a bilayer of HfSSe (S-Hf-Se from the bottom) on HfSe2 in AbC BaC stacking, sites lettered from the bottom, anions in capitals, strained to a common lattice
functional: HSE06-D3(BJ) on r²SCAN+rVV10 geometries
remark: not checked against measurements; sensitive to the layer spacing, which this method didn't relax
ΔE vs. AbC AcB stacking: 0.01 meV per unit cell

two-layer stack of MgCl<sub>2</sub> atop HfS<sub>2</sub> in the antiparallel registry lying halfway between AbC AcB and AbC BaC, stacking written from the bottom layer up, anion sites capitalized, lattice mismatch fully accommodated by strain
functional: HSE06-D3(BJ) on r²SCAN+rVV10 geometries
remark: not checked against measurements; sensitive to the layer spacing, which this method didn't relax
ΔE vs. AbC AcB stacking: 17.90 meV per unit cell

two-layer stack of MgCl<sub>2</sub> atop PtSe<sub>2</sub> in the antiparallel registry lying halfway between AbC AcB and AbC BaC, stacking written from the bottom layer up, anion sites capitalized, lattice mismatch fully accommodated by strain
functional: rev-vdW-DF2
remark: not checked against measurements; sensitive to the choice of valence shells
ΔE vs. AbC AcB stacking: 10.58 meV per unit cell
perpendicular distance between facing atomic planes of neighbouring layers: 3.274 Å

AP-stacked MgBr<sub>2</sub>-on-SnSe<sub>2</sub> bilayer in the AbC CbA registry, stacking written from the bottom layer up, anion sites capitalized, lattice mismatch fully accommodated by strain
functional: optB86b-vdW
remark: not checked against measurements; sensitive to the choice of valence shells
ΔE vs. AbC AcB stacking: 62.81 meV per unit cell
perpendicular distance between facing atomic planes of neighbouring layers: 3.816 Å

ZrSSe (Se-Zr-S from the bottom) on PtSe<sub>2</sub> bilayer with the PtSe<sub>2</sub> layer on AbC and the ZrSSe layer on CbA sites, stacking written from the bottom layer up, anion sites capitalized, lattice mismatch fully accommodated by strain
functional: optB86b-vdW
remark: not checked against measurements; sensitive to the choice of valence shells
ΔE vs. AbC AcB stacking: 77.23 meV per unit cell
perpendicular distance between facing atomic planes of neighbouring layers: 3.641 Å

an antiparallel bilayer of CdCl2 on HfSe2 midway between AbC AcB and AbC BaC stacking, sites lettered from the bottom, anions in capitals, strained to a common lattice
functional: HSE06-D3(BJ) on r²SCAN+rVV10 geometries
remark: not checked against measurements; sensitive to the layer spacing, which this method didn't relax
ΔE vs. AbC AcB stacking: 21.68 meV per unit cell

a bilayer of SnSSe (S-Sn-Se from the bottom) on ZrSe2 in AbC CbA stacking, sites lettered from the bottom, anions in capitals, strained to a common lattice
functional: optB86b-vdW
remark: not checked against measurements; rough, as the gap is nearly or fully closed; sensitive to the choice of valence shells
ΔE vs. AbC AcB stacking: 84.77 meV per unit cell
perpendicular distance between facing atomic planes of neighbouring layers: 3.600 Å

a bilayer of HfSSe (Se-Hf-S from the bottom) on SnS2 midway between AbC AcB and AbC BaC stacking, sites lettered from the bottom, anions in capitals, strained to a common lattice
functional: r²SCAN+rVV10
remark: not checked against measurements
ΔE vs. AbC AcB stacking: 10.36 meV per unit cell
perpendicular distance between facing atomic planes of neighbouring layers: 3.238 Å
out-of-plane potential difference (top minus bottom, in vacuum): 43.3 mV

vertically stacked bilayer of PtSSe over SnS<sub>2</sub> (PtSSe ordered S-Pt-Se from below) at the midway point between AbC AcB and AbC BaC stacking, stacking written from the bottom layer up, anion sites capitalized, lattice mismatch fully accommodated by strain
functional: optB86b-vdW
remark: not checked against measurements; sensitive to the choice of valence shells
ΔE vs. AbC AcB stacking: 16.70 meV per unit cell
perpendicular distance between facing atomic planes of neighbouring layers: 2.998 Å

bilayer with PtSe<sub>2</sub> below and PtSSe above, AbC BaC stacking, PtSSe layered S-Pt-Se from the bottom, stacking written from the bottom layer up, anion sites capitalized, lattice mismatch fully accommodated by strain
functional: DFT-LDA
remark: not checked against measurements
ΔE vs. AbC AcB stacking: -17.47 meV per unit cell
perpendicular distance between facing atomic planes of neighbouring layers: 2.560 Å
out-of-plane potential difference (top minus bottom, in vacuum): 298.4 mV
rigid-layer shear mode frequency: 22.0 cm^-1
layer-breathing phonon frequency with the layers treated as rigid: 33.8 cm^-1

PtSSe (Se-Pt-S from the bottom) on ZrS<sub>2</sub> bilayer with the ZrS<sub>2</sub> layer on AbC and the PtSSe layer on CbA sites, stacking written from the bottom layer up, anion sites capitalized, lattice mismatch fully accommodated by strain
functional: DFT-LDA
remark: not checked against measurements
ΔE vs. AbC AcB stacking: 71.87 meV per unit cell
perpendicular distance between facing atomic planes of neighbouring layers: 3.447 Å
out-of-plane potential difference (top minus bottom, in vacuum): -335.5 mV

a bilayer of HfSSe (Se-Hf-S from the bottom) on ZrS2 in AbC BaC stacking, sites lettered from the bottom, anions in capitals, strained to a common lattice
functional: r²SCAN+rVV10
remark: not checked against measurements
ΔE vs. AbC AcB stacking: 4.08 meV per unit cell
perpendicular distance between facing atomic planes of neighbouring layers: 3.142 Å
out-of-plane potential difference (top minus bottom, in vacuum): 15.5 mV
rigid-layer shear mode frequency: 14.2 cm^-1
layer-breathing phonon frequency with the layers treated as rigid: 33.3 cm^-1
bottom-to-top interlayer electron transfer Δn: 0.41 ×10¹² cm⁻²

vertically stacked bilayer of PtSSe over PtS<sub>2</sub> (PtSSe ordered Se-Pt-S from below) at the midway point between AbC AcB and AbC BaC stacking, stacking written from the bottom layer up, anion sites capitalized, lattice mismatch fully accommodated by strain
functional: r²SCAN+rVV10
remark: not checked against measurements
ΔE vs. AbC AcB stacking: 26.64 meV per unit cell
perpendicular distance between facing atomic planes of neighbouring layers: 3.144 Å
out-of-plane potential difference (top minus bottom, in vacuum): -588.4 mV